At the HSE06-D3//r2SCAN+rVV10 level, SiF4 adsorbed on bare rutile TiO2(110) (coverage 0.87 per nm², intact) (remark: not checked against measurements; depends on the slab's thickness; at best metastable, as a reacted form is lower in r2SCAN+rVV10) shows an adsorption energy (negative if bound) of -0.66 eV. According to PBEsol, vacancy-mediated Co diffusion on the Rh sublattice in Rh (rhodium) (path: the lowest for long-range travel) (remark: this method missed its lab check) has a migration barrier at a hydrostatic volume change of -1.5% of 1.739 eV, a migration barrier at a hydrostatic volume change of +1.5% of 1.621 eV, a migration barrier at -2% biaxial strain in the (111) plane in the most favourable orientation of 1.762 eV, a migration barrier at +2% biaxial strain in the (111) plane in the most favourable orientation of 1.521 eV, a migration barrier at -1% strain under uniaxial stress along [100] in the most favourable orientation of 1.653 eV and a migration barrier at +1% strain under uniaxial stress along [100] in the most favourable orientation of 1.574 eV. According to ωB97M-V//ωB97X-D3(BJ), removal of one neutral chlorine atom from IrHCl2⁺ in vacuum to leave IrHCl⁺ (remark: not checked against measurements) has a dissociation energy at 0 K of 3.01 eV. At the ωB97M-V/C-PCM//B3LYP-D4 level, the aqueous oxidation of the Si-H bond of Si(SiH3)3-H (a cluster model of silicon) by H2O2 with F⁻ (3 further explicit waters, etchant at 1 mol/L, its parts already together, an alternative to the lowest path found, multistep oxidation) (remark: this method missed its lab check) shows a Gibbs energy barrier at 25 °C (largest rise from the reactants or any minimum reached first) of 137.2 kJ/mol.